First-principles data

Within RPBE + transition-state theory with r²SCAN vibrations, CoSi [P213] (0.2 at.% excess Si) (remark: the same calculation in r2SCAN missed its lab check on diffusion in compounds; the vibrations' electronic state is unsure; a lower path may exist) is found to have a log10 of the net-transport (not tracer) diffusivity of Si in cm²/s at 100 °C of -46.3, a log10 of the net-transport (not tracer) diffusivity of Si in cm²/s at 300 °C of -29.3 and a log10 of the net-transport (not tracer) diffusivity of Si in cm²/s at 400 °C of -24.6.